r²SCAN predicts that an H atom (neighbours Ga at 1.66 Å (which has 4 O), In at 2.31 Å (4 O); nearest O at 2.62 and 2.62 Å) at an O vacancy holding one H (charge +1; as H on metal; the missing O was bonded to 2 In and 1 Ga; nearest metals Ga at 1.9 Å, In at 2.3 Å, In at 2.6 Å, Zn at 2.8 Å and In at 3.1 Å) in amorphous InGaZnO4 quenched at 270 K/ps (remark: such values missed their lab check, which had only other elements; a learned potential made the glass) has a quadrupole coupling C_Q of ²H of 0.055 MHz and a field-gradient asymmetry η of 0.14.
r2SCAN+rVV10 predicts that one CH4 molecule in a-SiO2 (normal density, bond-switching model) (most favorable site in one cell, center to nearest glass atom 2.83 Å before insertion, shortest contact after insertion 2.39 Å for H–O, no thermal motion) (remark: the glass is a bond-switching model) has a harmonic wavenumber of the guest with the glass held still (13th highest mode) of 120 cm-1 and a harmonic wavenumber of the guest with the glass held still (14th highest mode) of 90 cm-1.